According to r2SCAN, P_O in monoclinic hafnium dioxide (O site, CN = 4 (Hf), d_avg = 2.20 Å, M = 0 μB (q = +3), 1 μB (q = +2), metastable at q = +2) (remark: it has rearranged away from the named sites; one charge is never the lowest (negative U); the host also self-traps holes; such values missed their lab check) has a PL FWHM (0 K, hole capture, initial charge +2) of 0.50 eV.